Simulation summary

formula & symmetry & case & method & remark & overall reaction energy per atom removed [eV] \\
\hline
(1̄11) face of β-ZrF₄ & - & reaction Zr* + 4 F* + 2 HCOOH(g) → Zr vacancy + ZrF2(HCOO)2(g) + 2 HF(g) at a top Zr atom (originally bonded to 6 F), 1.80 nm² cell & ωB97M-V//r2SCAN+rVV10 & r2SCAN+rVV10 missed its lab check on which materials etch & 3.08 \\
bulk Ga2O3 & C2/m & etch reaction 1/2 Ga2O3(s) + 3 Hacac(g) → Ga(acac)3(g) + 1.5 H2O(g) & RPBE//r2SCAN+rVV10 & only r2SCAN+rVV10 has a lab check's verdict & -0.11 \\
MgCl₂(101̄4) facet & - & reaction Mg* + 2 Cl* + 2 H2(g) → Mg vacancy + MgH2(g) + 2 HCl(g) at a top Mg atom (originally bonded to 5 Cl), 1.56 nm² cell & ωB97M-V//r2SCAN+rVV10 & r2SCAN+rVV10 missed its lab check on which materials etch & 7.08 \\
bulk AlF3 & R-3c & etch reaction AlF3(s) + 2 Hdmae(g) → AlF(dmae)2(g) + 2 HF(g) (dmae = 2-dimethylaminoethoxide) & ωB97M-V//r2SCAN+rVV10 & only r2SCAN+rVV10 has a lab check's verdict & 2.16 \\
amorphous Al₂O₃ with 7.2×10¹⁴ F atoms/cm² & - & reaction Al* + 3 F* + Hhfac(g) → Al vacancy + AlF2(hfac)(g) + HF(g) at a top Al atom (originally bonded to 2 O and 2 F), 1.11 nm² cell & r2SCAN+rVV10 & this method missed its lab check on which materials etch; one patch of a glass that a learned potential made; the surface is metastable, as it has a lower form & 2.37 \\
NiCl2(10-14) & - & reaction Ni* + 2 Cl* + 2 HBr(g) → Ni vacancy + NiBr2(g) + 2 HCl(g) at a top Ni atom (originally bonded to 5 Cl), 1.44 nm² cell & RPBE//r2SCAN+rVV10 & r2SCAN+rVV10 missed its lab check on which materials etch & 1.05 \\
solid LaCl₃ & P63/m & etch reaction LaCl3(s) + 2 pyridine(g) → LaCl3(py)2(g) (py = pyridine) & rev-vdW-DF2//r2SCAN+rVV10 & only r2SCAN+rVV10 has a lab check's verdict & 0.83 \\
solid CdF₂ & Fm-3m & etch reaction CdF2(s) + 2 CH4(g) → Cd(CH3)2(g) + 2 HF(g) & rev-vdW-DF2//r2SCAN+rVV10 & only r2SCAN+rVV10 has a lab check's verdict & 3.89 \\
bulk ZnO & P63mc & etch reaction ZnO(s) + 2 HCl(g) + pyridine(g) → ZnCl2(py)(g) + H2O(g) (py = pyridine) & HSE06-D3(BJ)//r2SCAN+rVV10 & only r2SCAN+rVV10 has a lab check's verdict & -1.16 \\
(100) face of β-ZrF₄ & - & reaction Zr* + 4 F* + 4 Al(CH3)3(g) → Zr vacancy + Zr(CH3)4(g) + 4 AlF(CH3)2(g) at a top Zr atom (originally bonded to 6 F), 1.54 nm² cell & RPBE//r2SCAN+rVV10 & r2SCAN+rVV10 missed its lab check on which materials etch & 2.18 \\
fluorinated In₂O₃(111) surface of the bixbyite phase at a F coverage of 3.4 nm⁻² & - & reaction In* + 3 F* + 2 Ga(NMe2)3(g) → In vacancy + InF(NMe2)2(g) + 2 GaF(NMe2)2(g) at a top In atom (originally bonded to 3 O and 3 F), 1.78 nm² cell & RPBE//r2SCAN+rVV10 & r2SCAN+rVV10 missed its lab check on which materials etch & 3.19 \\
YF₃(010) facet & - & reaction Y* + 3 F* + 2 Al(CH3)3(g) → Y vacancy + YF(CH3)2(g) + 2 AlF(CH3)2(g) at a top Y atom (originally bonded to 8 F), 1.66 nm² cell & r2SCAN+rVV10 & this method missed its lab check on which materials etch & 7.72 \\
LaF₃(0001) facet & - & reaction La* + 3 F* + 3 HCOOH(g) → La vacancy + La(HCOO)3(g) + 3 HF(g) at a top La atom (originally bonded to 9 F), 1.33 nm² cell & ωB97M-V//r2SCAN+rVV10 & r2SCAN+rVV10 missed its lab check on which materials etch & 6.18 \\
ZrO₂(1̄11) (monoclinic, fluorinated surface, 18.0 F/nm²) & - & reaction Zr* + 4 F* + 2 H2(g) → Zr vacancy + ZrH2F2(g) + 2 HF(g) at a top Zr atom (originally bonded to already come out onto the surface, 6.4 Å from its site, and has 6 F), in a rebuilt form of the surface, 1.33 nm² cell & RPBE//r2SCAN+rVV10 & r2SCAN+rVV10 missed its lab check on which materials etch; the surface has many rebuilt forms, and lower ones may exist; the surface is metastable, as it has a lower form & 5.25 \\
CaF₂(111) facet & - & reaction Ca* + 2 F* + Hhfac(g) → Ca vacancy + CaF(hfac)(g) + HF(g) at a top Ca atom (originally bonded to 7 F), 1.52 nm² cell & r2SCAN+rVV10 & this method missed its lab check on which materials etch & 5.70 \\
HfF4(100) with one added HfF4 unit & - & reaction Hf* + 4 F* + SiI4(g) → HfF3I(g) + SiFI3(g) at the added Hf atom (originally bonded to 6 F), 1.52 nm² cell & RPBE//r2SCAN+rVV10 & r2SCAN+rVV10 missed its lab check on which materials etch & -0.26 \\